Calculations on Ir2 Ni1 Ti1 [I4̄m2] with PBEsol yield a lowest zone-center optical phonon frequency (negative if imaginary) of 88.10 cm-1.

With PBEsol, we obtain for Ga6 Mo1 Nb1 [P4/mmm] a lowest zone-center optical phonon frequency (negative if imaginary) of 88.09 cm-1.

With PBEsol, we obtain for Mg3 Ni6 Ta1 V2 [Cmmm] a lowest zone-center optical phonon frequency (negative if imaginary) of 115.9 cm-1.

Calculations on Ca1 Co4 Ge4 La1 [P4/mmm] with r²SCAN yield a lowest zone-center optical phonon frequency (negative if imaginary) of 89.76 cm-1.

With MACE-MPA-0 (machine-learned potential), we obtain for Cd1 Se3 Sn2 [I4/mmm] a lowest zone-center optical phonon frequency (negative if imaginary) of 22.43 cm-1.

Calculations on In3 Mg1 Rh4 [Cmmm] with PET-OMAD-S (machine-learned potential) yield a lowest zone-center optical phonon frequency (negative if imaginary) of 99.89 cm-1.

Calculations on C₂H₂N₂S [Pnma] (at 2 GPa) with HSE06+D3(BJ) yield a lowest zone-center optical phonon frequency (negative if imaginary) of 38.42 cm-1.

With HSE06+D3(BJ), we obtain for C₅H₅BrNO₄Re [P1̄] (at 2 GPa) a lowest zone-center optical phonon frequency (negative if imaginary) of 27.04 cm-1.

Calculations on Ge1 La1 O6 Ta1 [P4₂nm] with PBEsol yield a lowest zone-center optical phonon frequency (negative if imaginary) of -55.48 cm-1, an average high-frequency dielectric constant of 4.935, a n_avg (long-wavelength limit, mean over directions) of 2.221 and a linear birefringence (e-ray index minus o-ray index) of 0.027.

With MACE-MPA-0 (machine-learned potential), we obtain for Si1 Ti1 V1 [P4/nmm] a lowest zone-center optical phonon frequency (negative if imaginary) of 152.9 cm-1.

Calculations on C13H9NSe [P212121] (at 1 GPa) with rVV10 yield a lowest zone-center optical phonon frequency (negative if imaginary) of 24.51 cm-1.

With PET-OMat-S (machine-learned potential), we obtain for Cr1 Ta11 [Cmmm] a lowest zone-center optical phonon frequency (negative if imaginary) of 74.76 cm-1.

Calculations on Pt2PdFe3 [P3m1] with SevenNet-l3i5 (machine-learned potential) yield a lowest zone-center optical phonon frequency (negative if imaginary) of 28.17 cm-1.

Calculations on Ag3 Ga2 Sr1 [P6/mmm] with AM05 yield a lowest zone-center optical phonon frequency (negative if imaginary) of 60.30 cm-1.

Calculations on Nb3WMo4 [P4/mmm] with MACE-MPA-0 (machine-learned potential) yield a lowest zone-center optical phonon frequency (negative if imaginary) of 61.26 cm-1.

Calculations on Nb2MoNi [P4/mmm] with MACE-MPA-0 (machine-learned potential) yield a lowest zone-center optical phonon frequency (negative if imaginary) of 97.39 cm-1.